crystal & space group & system & functional & calculated band gap [eV] \\
\hline
MgSc5Cu4Ni2 & Cm & - & HSEsol & 0.0 \\
triclinic ordered Al0.5Ga1.5Ge2O7 & P1, no. 1 & - & HSE06 & 4.9 \\
monoclinic Cu2GeHgS3Se & Cm, no. 8 & - & HSE12s & 1.2 \\
tetragonal N2Nb2TaVZr2 & I4mm, no. 107 & - & MS-PBEl & 0.0 \\
rhombohedral uranyl fluoride & R-3m, no. 166 & atomically thin sheet, 3 ML & LDA+SOC & 1.8 \\
tetragonal Co2GeZn & P4/mmm, no. 123 & - & HSE06 & 0.0 \\
tetragonal Fe2MnNi3(1 0 1) surface & P4/mmm, no. 123 & film thickness 7.2 Å & HSE06 & 0.0 \\
tetragonal Au4Ta & I4/m, no. 87 & - & HISS+SOC & 0.0 \\